Relaxed structures from a DFT study of the aqueous cleavage of the Si-Cl bond of Si(SiH3)3-Cl (a cluster model of silicon after a halogen's etch) by water; 6 further explicit waters

They can include metastable forms and fragments. Learned potentials proposed many of the starting structures.

The reactants' complex (1 Cl, 23 H, 7 O and 4 Si atoms, singlet), relaxed in B3LYP-D4 in a continuum of water:
35
pbc="F F F"
Si -3.276 0.686 -0.637
Si -1.484 1.813 -1.644
Si -0.078 0.494 -2.985
Si -0.393 3.421 -0.33
Cl -2.442 3.146 -3.081
O -0.291 -2.571 0.067
O -0.798 0.402 2.772
O -0.338 0.173 0.093
O 2.194 -2.514 -1.066
O 0.255 -2.122 2.799
O 2.371 -0.021 0.099
O 2.874 -1.214 2.523
H -3.159 -0.778 -0.86
H -4.57 1.145 -1.211
H -3.3 0.946 0.826
H -0.289 -0.95 -2.714
H 1.345 0.826 -2.721
H -0.359 0.752 -4.422
H -1.41 4.336 0.254
H 0.499 4.223 -1.21
H 0.416 2.842 0.77
H -0.915 -3.173 -0.363
H 0.572 -2.676 -0.409
H -0.487 -0.533 2.891
H -1.745 0.385 2.977
H -0.545 0.357 1.044
H -0.462 -0.802 0.006
H 2.369 -1.596 -0.748
H 2.161 -2.442 -2.032
H 1.203 -1.851 2.743
H 0.025 -2.386 1.882
H 1.399 0.182 0.082
H 2.819 0.75 -0.278
H 3.07 -0.548 3.2
H 2.769 -0.704 1.684

The products' complex (1 Cl, 23 H, 7 O and 4 Si atoms, singlet), relaxed in B3LYP-D4 in a continuum of water:
35
pbc="F F F"
Si 1.714 -1.865 3.202
Si 1.085 -2.052 0.946
Si 2.825 -1.235 -0.416
Si 0.647 -4.298 0.4
Cl -1.252 -0.992 -2.075
O -1.442 3.385 -2.738
O -0.475 1.302 1.688
O 0.615 1.608 -2.198
O -0.315 -1.122 0.784
O 1.258 2.454 0.251
O -2.741 2.262 1.01
O -3.078 1.484 -1.569
H 2.955 -2.651 3.426
H 0.647 -2.386 4.097
H 1.976 -0.444 3.554
H 3.209 0.147 -0.023
H 4.011 -2.117 -0.247
H 2.44 -1.23 -1.851
H 0.296 -4.445 -1.037
H -0.476 -4.83 1.218
H 1.864 -5.109 0.675
H -2.131 2.768 -2.395
H -1.652 3.502 -3.677
H 0.248 1.799 1.125
H -0.445 0.337 1.375
H -0.062 2.274 -2.47
H 0.114 0.764 -2.159
H -3.982 1.316 -1.878
H -0.694 -1.076 -0.14
H 2.146 2.127 0.465
H 1.065 2.12 -0.674
H -1.398 1.683 1.43
H -3.462 1.913 1.556
H -2.935 1.96 0.084
H -2.576 0.648 -1.739
